formula	case	functional	remark	result
hydroxylated cubic bixbyite In2O3(111) with 3.4 bridging OH groups per nm²	reaction O-InMe2* + O3 → O-InMe(CH2-OOOH)* (oxidant's insertion; following O-H* + InMe3 → O-InMe2* + CH4; the grafted In is bonded to one O and one OH of the surface), surface supercell of 1.78 nm²	r2SCAN+rVV10	not checked against measurements; a higher saddle may lie on the way; a lower path may exist; one determinant describes ozone poorly	ΔE‡ (from the adsorbed state) 0.91 eV; TS energy vs. separated reactants 0.05 eV; reverse activation barrier E_a(rev) 2.46 eV; effective energy barrier (largest climb from any state to any later state on the path) 0.91 eV
(0001)-oriented β-Si3N4 covered by NH2 and NH species at respective areal densities of 6.0 and 6.0 per nm²	etch step (*N)SnF3 + HF(g) → *NH + SnF4(g) (HF breaking the last Sn-N back bond; once the site has reacted with 2 HF; Sn in place of the reacting Si atom; the site also has a dative bond to *NH; the site also has a dative bond to *NH2), in-plane cell area of 1.50 nm²	HSE06-D3(BJ)//r2SCAN+rVV10 with a ωB97M-V cluster correction	r2SCAN+rVV10 missed its lab check on barriers	barrier height ΔE‡ above the adsorbed pre-reaction complex 1.46 eV
amorphous CaMgSi2O6	reaction Si-O + NH3 → Si-NH2 + H-O of one molecule with one Si-O bond, at one 1.62 Å bond picked for a low transition state, with the attacked Si bonded to 4 O, and the leaving O to 1 Si, 2 Mg and 1 Ca at angles of 77°, 96° and 147° to the bond	rev-vdW-DF2 on r2SCAN+rVV10 geometries	barely checked against measurements; a learned potential made the glass; other bonds change too; probably about 0.2 eV too low, to judge by coupled cluster on molecules; the search is unsure in glasses with a metal; the highest of 3 saddles; includes the molecule's move from another atom, where it may react more easily; the attacked bond doesn't fully break	E_act with respect to the molecule's most favorable state next to the bond 1.54 eV
clean Si0.5Ge0.5(001)-(2×1) surface, pseudomorphically strained to Si (−2.0% strain)	reaction AsH3(g) → AsH2* + H* (dissociative adsorption; AsH2 goes to the Si atom and H to the Ge atom) at the two atoms of one dimer (bare Si and bare Ge), surface supercell of 2.36 nm²	RPBE//r2SCAN+rVV10	r2SCAN+rVV10 missed its lab check on barriers; one random arrangement of the alloy	ΔE‡ (from the adsorbed state) 0.70 eV; TS energy vs. separated reactants 0.34 eV; reverse activation barrier E_a(rev) 1.58 eV